Computed values

Crystal	Symmetry	Case	Method	Remark	E$_{form}$ [eV per atom]	experimental value
RbH$_3$Cu$_2$S$_2$O$_{10}$	C2/m, no. 12	-	PBEsol	not the ground state	-1.29	-
GaBN$_2$	R3m, no. 160	-	PET-OMat-S (machine-learned potential)	-	-0.48	-
GaS (gallium monosulfide)	Pnnm, no. 58	initial symmetry P21/c	LDA	doubtful: it includes the strain energy of another functional's geometry	-0.67	GaS (P63/mmc): formation enthalpy -50 kcal/mol (298 K)
Zn$_3$Hg$_2$SeTe$_4$	R3m, no. 160	-	SevenNet-0 (machine-learned potential)	-	-0.37	-
Ca$_2$BiI	P3m1, no. 156	-	LDA	-	-1.35	-
Cs$_4$CrSiBr$_{12}$	R$\bar{3}$m, no. 166	-	HSE06	doubtful: it includes the strain energy of another functional's geometry	-1.34	-
Cs$_2$PdF$_6$	Fm$\bar{3}$m, no. 225	-	SCAN+rVV10	-	-2.42	-
Ta2NbIr3In3	Amm2	-	r2SCAN	-	-0.33	-
Ti$_3$WAlCo	Amm2, no. 38	-	MS-PBEl	doubtful: it includes the strain energy of another functional's geometry	-0.28	-
Al$_2$Zr$_2$TeSe	P4mm, no. 99	-	PBEsol	-	-0.35	-
LaOs$_2$Ge$_2$	I4/mmm, no. 139	-	LDA	-	-0.42	-
Ti5C2N3	Immm	-	HSE06	-	-1.55	-
Cu$_3$In$_2$	Cmce, no. 64	-	PBEsol	-	0.03	-
CaB$_2$Se$_4$	Cccm, no. 66	-	LAK	-	-0.72	-
Ge$_4$SO$_7$	R3, no. 146	-	MACE-MPA-0 (machine-learned potential)	-	-1.25	-
NbPtS$_4$	P2/m, no. 10	-	HSE06+D3(BJ)	-	-0.71	-